Calculated properties

We ran PBEsol ΔSCF on r²SCAN+rVV10 geometries on a C atom (bonded to O and Mo; one of 3 alike) of intact adsorbed Mo(CO)6 on adsorbate-free Pt(111) (areal coverage of 0.94 per square nanometer) (remark: its lab check passed, but had no case like this; at best metastable, as a reacted form is lower) and found that its binding energy of the C 1s photoemission line (zero at the Fermi level, calibrated using one measured line) is 285.82 eV. We ran r²SCAN ΔSCF on r²SCAN+rVV10 geometries on a C atom (in C11H18OTi; bonded to 3 H and C; one of 5 alike) of the adsorbed product of the step O-H* + O-Ti(C5Me5)(OMe)2* → (O)2Ti(C5Me5)(OMe)* + MeOH (earlier: Ti(C5Me5)(OMe)3 binds at O-H and loses OMe as MeOH) on hydroxylated anatase TiO$_{2}$(001) slab with 4.7 terminally bound OH per nm² of surface (areal coverage of 0.78 per square nanometer) (remark: its lab check passed, but had no case like this; the real surface's full reconstruction is left out; the product may have lower forms) and found that its C 1s binding energy (referenced to the vacuum level of the adsorbate-free surface, calibrated to one measured line) is 290.32 eV.